First-principles data

Q: What does PBEsol+DMFT give for full-Heusler Co2MnGa?
A: The largest lasting moment of a d shell in the paramagnet is 3.297 μB and the largest instantaneous moment of a d shell is 3.507 μB.

Q: What does PBEsol+DMFT give for MnFe2Ni (P-6m2)?
A: The largest lasting moment of a d shell in the paramagnet is 2.902 μB and the largest instantaneous moment of a d shell is 3.283 μB.

Task: estimate the PBEsol+DMFT result for Zr4NiP (P4/mcc).
Answer: largest lasting moment of a d shell in the paramagnet 0.054 μB and largest instantaneous moment of a d shell 1.055 μB

Task: estimate the PBEsol+DMFT result for gamma-Ti3O5 (C2/c).
Answer: largest lasting moment of a d shell in the paramagnet 0.399 μB and largest instantaneous moment of a d shell 1.325 μB